Relaxed structures from a DFT study of Na on Al's site at the threading edge (a-type) dislocation in AlN (P63mc)

They can include metastable forms and reference structures, such as a clean host or a free molecule. Learned potentials proposed many of the starting structures, and made any amorphous part.

The defect in the perfect supercell (Al335N336Na, charge -1, net moment 1 μB), relaxed in r2SCAN:
672
Lattice="17.088 -18.8346 0 20.1949 18.8346 0 0 0 9.9566" pbc="T T T"
N 15.523 -14.333 1.88
N 18.653 -14.333 1.881
N 21.759 -14.343 1.878
N 10.866 -11.655 1.883
N 17.088 -11.651 1.876
N 23.31 -11.654 1.883
N 13.968 -11.646 1.883
N 20.208 -11.645 1.884
N 9.317 -8.967 1.884
N 12.421 -8.961 1.884
N 15.532 -8.963 1.883
N 18.644 -8.963 1.883
N 21.755 -8.961 1.884
N 24.86 -8.965 1.885
N 7.767 -6.279 1.884
N 10.872 -6.275 1.884
N 13.98 -6.275 1.884
N 17.088 -6.275 1.884
N 20.196 -6.274 1.885
N 23.305 -6.274 1.885
N 26.41 -6.277 1.885
N 29.515 -6.281 1.885
N 6.216 -3.591 1.883
N 9.322 -3.587 1.884
N 12.428 -3.586 1.885
N 15.535 -3.586 1.885
N 18.642 -3.586 1.885
N 21.749 -3.586 1.885
N 24.855 -3.586 1.885
N 27.961 -3.588 1.884
N 31.066 -3.592 1.883
N 1.562 -0.915 1.88
N 4.666 -0.9 1.876
N 7.772 -0.896 1.883
N 10.878 -0.896 1.885
N 13.983 -0.896 1.885
N 17.089 -0.897 1.886
N 20.194 -0.897 1.886
N 23.3 -0.897 1.886
N 26.405 -0.897 1.885
N 29.51 -0.897 1.883
N 32.616 -0.901 1.877
N 35.72 -0.915 1.881
N 3.127 1.796 1.88
N 6.232 1.799 1.884
N 9.331 1.796 1.884
N 12.433 1.794 1.885
N 15.537 1.793 1.886
N 18.641 1.793 1.886
N 21.746 1.793 1.886
N 24.85 1.794 1.885
N 27.952 1.795 1.884
N 31.05 1.798 1.884
N 34.156 1.795 1.881
N 7.776 4.489 1.883
N 10.88 4.486 1.885
N 13.984 4.484 1.886
N 17.089 4.483 1.886
N 20.194 4.482 1.886
N 23.299 4.483 1.885
N 26.403 4.485 1.885
N 29.507 4.488 1.883
N 32.612 4.491 1.878
N 9.326 7.178 1.885
N 12.43 7.174 1.885
N 15.535 7.172 1.886
N 18.641 7.171 1.885
N 21.747 7.171 1.885
N 24.852 7.173 1.885
N 27.957 7.176 1.884
N 10.876 9.866 1.885
N 13.981 9.861 1.885
N 17.087 9.86 1.885
N 20.194 9.859 1.885
N 23.301 9.86 1.885
N 26.407 9.863 1.885
N 15.532 12.547 1.884
N 18.641 12.546 1.883
N 21.748 12.547 1.883
N 24.857 12.548 1.884
N 17.083 15.229 1.884
N 20.194 15.234 1.878
N 23.306 15.229 1.884
N 17.088 -17.041 2.176
Al 13.977 -15.245 2.459
Al 17.088 -15.188 2.481
Al 20.198 -15.245 2.459
Al 12.423 -12.554 2.47
Al 21.753 -12.554 2.47
Al 15.528 -12.544 2.463
Al 18.648 -12.544 2.463
Al 10.872 -9.864 2.473
Al 13.977 -9.859 2.473
Al 17.088 -9.864 2.469
Al 20.199 -9.859 2.473
Al 23.305 -9.863 2.473
Al 26.41 -9.865 2.474
Al 9.319 -7.174 2.474
Al 12.425 -7.171 2.474
Al 15.534 -7.174 2.473
Al 18.642 -7.174 2.473
Al 21.75 -7.171 2.474
Al 24.857 -7.173 2.474
Al 27.963 -7.175 2.474
Al 4.663 -4.491 2.473
Al 7.767 -4.484 2.473
Al 10.873 -4.483 2.474
Al 13.981 -4.484 2.474
Al 17.088 -4.484 2.474
Al 20.195 -4.484 2.475
Al 23.303 -4.483 2.475
Al 26.409 -4.484 2.474
Al 29.516 -4.485 2.473
Al 3.114 -1.805 2.463
Al 6.214 -1.794 2.469
Al 9.321 -1.793 2.473
Al 12.428 -1.794 2.474
Al 15.535 -1.794 2.475
Al 18.641 -1.794 2.475
Al 21.748 -1.794 2.475
Al 24.855 -1.793 2.475
Al 27.962 -1.793 2.473
Al 31.068 -1.794 2.469
Al 34.169 -1.806 2.463
Al 1.604 0.868 2.481
Al 4.674 0.897 2.463
Al 7.774 0.898 2.473
Al 10.878 0.897 2.474
Al 13.983 0.896 2.475
Al 17.088 0.896 2.476
Al 20.194 0.896 2.476
Al 23.3 0.897 2.475
Al 26.405 0.897 2.475
Al 29.508 0.897 2.473
Al 32.609 0.896 2.463
Al 35.678 0.868 2.481
Al 6.218 3.591 2.47
Al 9.324 3.589 2.473
Al 12.429 3.587 2.475
Al 15.535 3.587 2.475
Al 18.641 3.586 2.476
Al 21.747 3.587 2.475
Al 24.853 3.587 2.475
Al 27.959 3.588 2.473
Al 31.065 3.59 2.47
Al 7.77 6.28 2.473
Al 10.876 6.278 2.474
Al 13.982 6.277 2.475
Al 17.088 6.277 2.475
Al 20.194 6.277 2.475
Al 23.301 6.277 2.475
Al 26.407 6.278 2.474
Al 29.513 6.279 2.473
Al 12.428 8.967 2.475
Al 15.534 8.967 2.475
Al 18.641 8.966 2.474
Al 21.748 8.966 2.474
Al 24.854 8.967 2.474
Al 27.961 8.968 2.474
Al 13.98 11.656 2.474
Al 17.087 11.656 2.473
Al 20.194 11.656 2.473
Al 23.301 11.656 2.473
Al 26.409 11.657 2.474
Al 15.531 14.343 2.473
Al 18.642 14.345 2.47
Al 21.747 14.345 2.47
Al 20.195 17.037 2.459
N 13.973 -15.242 4.357
N 17.088 -15.23 4.385
N 20.203 -15.242 4.357
N 12.423 -12.552 4.37
N 21.754 -12.551 4.37
N 15.531 -12.543 4.363
N 18.645 -12.543 4.363
N 10.871 -9.863 4.372
N 13.978 -9.857 4.372
N 17.088 -9.86 4.37
N 20.198 -9.857 4.372
N 23.305 -9.862 4.373
N 26.411 -9.865 4.374
N 9.32 -7.174 4.373
N 12.426 -7.17 4.373
N 15.534 -7.171 4.373
N 18.642 -7.171 4.373
N 21.75 -7.17 4.374
N 24.856 -7.173 4.374
N 27.962 -7.176 4.374
N 4.665 -4.491 4.372
N 7.769 -4.485 4.373
N 10.875 -4.482 4.373
N 13.982 -4.482 4.374
N 17.088 -4.482 4.374
N 20.195 -4.482 4.374
N 23.302 -4.482 4.374
N 26.408 -4.484 4.374
N 29.513 -4.487 4.373
N 3.116 -1.803 4.363
N 6.218 -1.796 4.37
N 9.324 -1.794 4.373
N 12.43 -1.793 4.374
N 15.536 -1.793 4.375
N 18.642 -1.793 4.375
N 21.747 -1.793 4.375
N 24.853 -1.793 4.374
N 27.959 -1.795 4.373
N 31.064 -1.797 4.37
N 34.167 -1.804 4.363
N 1.568 0.889 4.385
N 4.673 0.894 4.363
N 7.776 0.896 4.372
N 10.879 0.897 4.374
N 13.984 0.897 4.375
N 17.089 0.896 4.375
N 20.194 0.896 4.375
N 23.299 0.897 4.375
N 26.403 0.896 4.374
N 29.507 0.896 4.372
N 32.61 0.894 4.363
N 35.715 0.889 4.385
N 6.22 3.59 4.37
N 9.326 3.589 4.373
N 12.431 3.587 4.374
N 15.536 3.586 4.375
N 18.641 3.586 4.375
N 21.747 3.586 4.375
N 24.852 3.587 4.374
N 27.957 3.588 4.373
N 31.063 3.59 4.37
N 7.772 6.281 4.373
N 10.877 6.278 4.374
N 13.982 6.277 4.375
N 17.088 6.276 4.375
N 20.194 6.276 4.375
N 23.3 6.276 4.375
N 26.406 6.278 4.374
N 29.512 6.28 4.372
N 12.428 8.967 4.374
N 15.534 8.966 4.374
N 18.641 8.965 4.374
N 21.748 8.965 4.374
N 24.854 8.966 4.374
N 27.961 8.968 4.373
N 13.979 11.655 4.374
N 17.086 11.654 4.373
N 20.194 11.654 4.373
N 23.302 11.655 4.373
N 26.41 11.656 4.373
N 15.529 14.343 4.372
N 18.64 14.343 4.37
N 21.749 14.343 4.37
N 20.195 17.031 4.357
Al 17.088 -17.041 4.971
Al 15.523 -14.342 4.956
Al 18.653 -14.342 4.956
Al 21.75 -14.349 4.959
Al 10.873 -11.659 4.961
Al 13.979 -11.656 4.959
Al 17.088 -11.66 4.96
Al 20.197 -11.656 4.959
Al 23.303 -11.658 4.962
Al 9.32 -8.968 4.963
Al 12.426 -8.966 4.962
Al 15.534 -8.968 4.961
Al 18.641 -8.968 4.962
Al 21.75 -8.966 4.962
Al 24.857 -8.968 4.963
Al 7.766 -6.278 4.963
Al 10.873 -6.276 4.963
Al 13.981 -6.277 4.963
Al 17.088 -6.278 4.963
Al 20.195 -6.277 4.963
Al 23.303 -6.276 4.963
Al 26.41 -6.277 4.963
Al 29.516 -6.278 4.963
Al 6.213 -3.587 4.961
Al 9.32 -3.587 4.962
Al 12.427 -3.587 4.963
Al 15.534 -3.588 4.964
Al 18.641 -3.588 4.964
Al 21.749 -3.587 4.964
Al 24.856 -3.587 4.964
Al 27.963 -3.587 4.963
Al 31.069 -3.588 4.962
Al 1.554 -0.911 4.956
Al 4.659 -0.896 4.96
Al 7.767 -0.896 4.961
Al 10.874 -0.897 4.963
Al 13.981 -0.897 4.964
Al 17.088 -0.897 4.964
Al 20.195 -0.897 4.964
Al 23.302 -0.897 4.964
Al 26.408 -0.897 4.963
Al 29.516 -0.897 4.962
Al 32.623 -0.896 4.96
Al 35.728 -0.911 4.956
Al 3.12 1.8 4.956
Al 6.217 1.794 4.959
Al 9.323 1.794 4.963
Al 12.429 1.794 4.964
Al 15.535 1.793 4.965
Al 18.641 1.793 4.965
Al 21.747 1.793 4.965
Al 24.853 1.794 4.964
Al 27.959 1.794 4.963
Al 31.065 1.794 4.959
Al 34.163 1.8 4.956
Al 7.769 4.485 4.962
Al 10.875 4.484 4.963
Al 13.982 4.484 4.964
Al 17.088 4.483 4.965
Al 20.194 4.483 4.965
Al 23.301 4.484 4.964
Al 26.407 4.484 4.963
Al 29.514 4.485 4.962
Al 32.621 4.485 4.959
Al 9.322 7.176 4.963
Al 12.428 7.174 4.964
Al 15.535 7.174 4.964
Al 18.641 7.174 4.964
Al 21.748 7.174 4.964
Al 24.854 7.174 4.963
Al 27.961 7.175 4.963
Al 10.875 9.866 4.963
Al 13.981 9.864 4.964
Al 17.088 9.864 4.963
Al 20.195 9.864 4.963
Al 23.301 9.864 4.963
Al 26.408 9.864 4.963
Al 15.534 12.553 4.963
Al 18.641 12.555 4.962
Al 21.748 12.555 4.962
Al 24.855 12.554 4.962
Al 17.086 15.244 4.959
Al 20.195 15.246 4.959
Al 23.303 15.244 4.959
N 15.514 -14.336 6.838
N 18.662 -14.336 6.838
N 1.555 -0.921 6.838
N 35.727 -0.921 6.838
N 3.129 1.805 6.838
N 34.154 1.805 6.838
N 17.088 -17.04 6.882
N 21.759 -14.344 6.858
N 10.868 -11.655 6.86
N 17.088 -11.656 6.86
N 23.309 -11.654 6.861
N 13.973 -11.649 6.856
N 20.203 -11.649 6.856
N 9.317 -8.967 6.862
N 12.423 -8.963 6.861
N 15.533 -8.964 6.861
N 18.643 -8.964 6.861
N 21.754 -8.962 6.861
N 24.859 -8.966 6.863
N 7.767 -6.279 6.862
N 10.872 -6.275 6.862
N 13.98 -6.275 6.863
N 17.088 -6.275 6.862
N 20.196 -6.275 6.863
N 23.304 -6.275 6.863
N 26.41 -6.277 6.863
N 29.515 -6.28 6.863
N 6.215 -3.59 6.861
N 9.322 -3.587 6.862
N 12.428 -3.586 6.863
N 15.535 -3.586 6.863
N 18.642 -3.586 6.864
N 21.748 -3.586 6.864
N 24.855 -3.586 6.863
N 27.961 -3.588 6.862
N 31.066 -3.591 6.861
N 4.663 -0.898 6.86
N 7.771 -0.897 6.861
N 10.877 -0.897 6.863
N 13.983 -0.897 6.864
N 17.089 -0.897 6.864
N 20.194 -0.897 6.864
N 23.3 -0.897 6.864
N 26.406 -0.897 6.863
N 29.512 -0.898 6.861
N 32.62 -0.899 6.86
N 6.226 1.796 6.856
N 9.329 1.795 6.861
N 12.432 1.794 6.863
N 15.536 1.793 6.864
N 18.641 1.793 6.864
N 21.746 1.793 6.864
N 24.851 1.794 6.863
N 27.954 1.795 6.861
N 31.057 1.795 6.856
N 7.775 4.488 6.861
N 10.879 4.485 6.863
N 13.984 4.484 6.864
N 17.089 4.483 6.864
N 20.194 4.482 6.864
N 23.299 4.483 6.864
N 26.404 4.484 6.863
N 29.508 4.487 6.861
N 32.612 4.49 6.858
N 9.325 7.177 6.862
N 12.43 7.174 6.863
N 15.535 7.172 6.864
N 18.641 7.171 6.864
N 21.747 7.172 6.863
N 24.852 7.173 6.863
N 27.958 7.176 6.862
N 10.876 9.866 6.863
N 13.981 9.862 6.863
N 17.087 9.86 6.863
N 20.194 9.86 6.863
N 23.301 9.861 6.863
N 26.407 9.863 6.862
N 15.532 12.549 6.861
N 18.64 12.548 6.861
N 21.748 12.548 6.861
N 24.856 12.549 6.861
N 17.083 15.235 6.856
N 20.194 15.235 6.858
N 23.305 15.236 6.856
Al 13.982 -15.247 7.448
Al 20.194 -15.247 7.448
Al 12.426 -12.554 7.448
Al 21.75 -12.554 7.448
Al 13.978 -9.862 7.45
Al 4.661 -4.488 7.45
Al 6.216 3.588 7.449
Al 31.067 3.588 7.448
Al 18.64 14.348 7.449
Al 21.749 14.348 7.448
Al 20.195 17.042 7.448
Al 17.088 -15.219 7.463
Al 15.53 -12.555 7.455
Al 18.646 -12.555 7.455
Al 10.872 -9.864 7.451
Al 17.088 -9.866 7.451
Al 20.198 -9.862 7.45
Al 23.304 -9.864 7.451
Al 26.41 -9.865 7.452
Al 9.32 -7.174 7.452
Al 12.426 -7.172 7.452
Al 15.534 -7.175 7.452
Al 18.642 -7.175 7.452
Al 21.75 -7.172 7.452
Al 24.857 -7.174 7.452
Al 27.963 -7.175 7.452
Al 7.766 -4.484 7.451
Al 10.873 -4.483 7.452
Al 13.981 -4.484 7.452
Al 17.088 -4.484 7.453
Al 20.195 -4.484 7.453
Al 23.303 -4.483 7.453
Al 26.409 -4.484 7.452
Al 29.516 -4.484 7.452
Al 3.105 -1.798 7.455
Al 6.212 -1.793 7.451
Al 9.32 -1.793 7.452
Al 12.428 -1.794 7.453
Al 15.535 -1.794 7.453
Al 18.641 -1.794 7.454
Al 21.748 -1.794 7.453
Al 24.855 -1.793 7.453
Al 27.962 -1.793 7.452
Al 31.07 -1.793 7.451
Al 34.178 -1.798 7.455
Al 1.577 0.884 7.463
Al 4.663 0.901 7.455
Al 7.771 0.898 7.45
Al 10.877 0.897 7.452
Al 13.982 0.896 7.453
Al 17.088 0.896 7.454
Al 20.194 0.896 7.454
Al 23.3 0.897 7.453
Al 26.406 0.897 7.452
Al 29.512 0.898 7.45
Al 32.62 0.9 7.455
Al 35.706 0.883 7.463
Al 9.323 3.588 7.451
Al 12.429 3.587 7.453
Al 15.535 3.587 7.454
Al 18.641 3.586 7.454
Al 21.747 3.587 7.453
Al 24.854 3.587 7.453
Al 27.96 3.588 7.451
Al 7.769 6.279 7.451
Al 10.875 6.278 7.452
Al 13.982 6.277 7.453
Al 17.088 6.277 7.453
Al 20.194 6.277 7.453
Al 23.301 6.277 7.453
Al 26.407 6.278 7.452
Al 29.514 6.279 7.45
Al 12.428 8.968 7.453
Al 15.534 8.967 7.453
Al 18.641 8.967 7.452
Al 21.748 8.967 7.452
Al 24.855 8.967 7.452
Al 27.961 8.968 7.452
Al 13.98 11.657 7.452
Al 17.087 11.657 7.451
Al 20.195 11.657 7.451
Al 23.302 11.657 7.451
Al 26.409 11.657 7.451
Al 15.534 14.346 7.45
N 13.969 -15.24 9.349
N 20.208 -15.239 9.349
N 17.088 -14.971 9.277
N 12.415 -12.547 9.348
N 15.501 -12.498 9.35
N 18.675 -12.498 9.35
N 21.762 -12.546 9.348
N 17.088 -9.85 9.349
N 13.969 -9.843 9.349
N 20.207 -9.842 9.349
N 4.673 -4.506 9.349
N 3.139 -1.851 9.35
N 34.143 -1.852 9.35
N 6.226 -1.8 9.349
N 31.056 -1.801 9.349
N 1.792 0.759 9.277
N 35.49 0.759 9.277
N 4.727 0.898 9.35
N 7.793 0.897 9.349
N 29.49 0.896 9.349
N 32.556 0.897 9.35
N 6.229 3.595 9.348
N 31.054 3.594 9.348
N 15.521 14.328 9.349
N 18.639 14.333 9.349
N 21.75 14.334 9.348
N 20.195 17.026 9.349
N 10.869 -9.86 9.351
N 23.308 -9.859 9.351
N 26.412 -9.864 9.352
N 9.32 -7.174 9.351
N 12.424 -7.166 9.351
N 15.534 -7.168 9.351
N 18.643 -7.167 9.351
N 21.753 -7.165 9.351
N 24.857 -7.172 9.352
N 27.961 -7.176 9.352
N 7.771 -4.487 9.351
N 10.875 -4.481 9.352
N 13.982 -4.481 9.352
N 17.088 -4.481 9.352
N 20.195 -4.481 9.353
N 23.302 -4.48 9.352
N 26.407 -4.484 9.352
N 29.511 -4.489 9.351
N 9.327 -1.794 9.351
N 12.431 -1.793 9.352
N 15.536 -1.793 9.353
N 18.642 -1.793 9.353
N 21.747 -1.793 9.353
N 24.852 -1.793 9.352
N 27.955 -1.795 9.351
N 10.885 0.897 9.351
N 13.986 0.897 9.353
N 17.089 0.896 9.353
N 20.194 0.896 9.353
N 23.297 0.896 9.353
N 26.398 0.896 9.352
N 9.329 3.59 9.351
N 12.432 3.587 9.353
N 15.536 3.586 9.353
N 18.641 3.586 9.353
N 21.746 3.586 9.353
N 24.85 3.587 9.352
N 27.953 3.589 9.351
N 7.776 6.283 9.35
N 10.878 6.279 9.352
N 13.983 6.276 9.353
N 17.088 6.275 9.353
N 20.194 6.275 9.353
N 23.299 6.276 9.353
N 26.404 6.278 9.352
N 29.508 6.282 9.35
N 12.427 8.966 9.352
N 15.534 8.964 9.352
N 18.64 8.963 9.352
N 21.748 8.963 9.352
N 24.854 8.965 9.352
N 27.96 8.968 9.351
N 20.194 11.649 9.35
N 13.976 11.65 9.351
N 17.086 11.65 9.351
N 23.303 11.651 9.351
N 26.412 11.652 9.351
Na 17.087 -17.041 9.892
Al 15.533 -14.313 9.921
Al 18.643 -14.312 9.921
Al 21.753 -14.347 9.933
Al 10.868 -11.657 9.939
Al 17.088 -11.657 9.928
Al 23.309 -11.656 9.939
Al 13.963 -11.637 9.939
Al 20.213 -11.637 9.939
Al 9.318 -8.967 9.941
Al 12.42 -8.959 9.94
Al 15.532 -8.966 9.938
Al 18.643 -8.966 9.938
Al 21.756 -8.959 9.941
Al 24.859 -8.966 9.941
Al 7.766 -6.279 9.94
Al 10.871 -6.274 9.941
Al 13.98 -6.276 9.941
Al 17.088 -6.277 9.941
Al 20.196 -6.276 9.941
Al 23.305 -6.274 9.942
Al 26.41 -6.277 9.942
Al 29.515 -6.28 9.941
Al 6.214 -3.59 9.938
Al 9.32 -3.586 9.94
Al 12.427 -3.587 9.941
Al 15.535 -3.587 9.942
Al 18.641 -3.587 9.942
Al 21.749 -3.587 9.942
Al 24.856 -3.586 9.942
Al 27.962 -3.587 9.941
Al 31.068 -3.591 9.938
Al 1.584 -0.916 9.921
Al 4.661 -0.897 9.928
Al 7.77 -0.896 9.938
Al 10.876 -0.896 9.941
Al 13.982 -0.897 9.942
Al 17.088 -0.897 9.943
Al 20.194 -0.897 9.943
Al 23.301 -0.897 9.942
Al 26.407 -0.896 9.941
Al 29.513 -0.896 9.938
Al 32.621 -0.898 9.928
Al 35.698 -0.917 9.922
Al 3.14 1.777 9.921
Al 6.242 1.799 9.939
Al 9.332 1.795 9.941
Al 12.432 1.794 9.942
Al 15.536 1.793 9.943
Al 18.641 1.793 9.943
Al 21.746 1.793 9.943
Al 24.85 1.794 9.942
Al 27.951 1.795 9.941
Al 31.041 1.798 9.939
Al 34.143 1.777 9.922
Al 7.773 4.489 9.939
Al 10.878 4.485 9.942
Al 13.983 4.484 9.943
Al 17.088 4.483 9.943
Al 20.194 4.483 9.943
Al 23.3 4.484 9.942
Al 26.405 4.485 9.941
Al 29.51 4.488 9.939
Al 32.618 4.487 9.933
Al 9.325 7.177 9.941
Al 12.429 7.174 9.942
Al 15.535 7.173 9.942
Al 18.641 7.172 9.942
Al 21.747 7.173 9.942
Al 24.853 7.174 9.942
Al 27.959 7.175 9.941
Al 10.876 9.866 9.942
Al 13.98 9.861 9.942
Al 17.088 9.861 9.942
Al 20.194 9.861 9.941
Al 23.301 9.862 9.941
Al 26.408 9.862 9.941
Al 15.53 12.545 9.941
Al 18.642 12.549 9.939
Al 21.747 12.549 9.939
Al 24.859 12.546 9.94
Al 17.078 15.22 9.939
Al 20.195 15.242 9.933
Al 23.311 15.221 9.939
